{"formula": "Al2In2P3As", "sg": "#25", "case": "germanium substitutional on aluminum (next to 4 P), 1 in 8", "xc": "vdW-DF-cx", "remark": "doubtful: it includes the strain energy of another functional's geometry", "substitution energy [eV]": 2.0}
{"formula": "SnSi3C4", "sg": "#156", "case": "(11-20) facet, 4.8 Å film", "xc": "LDA", "work function [eV]": 5.1}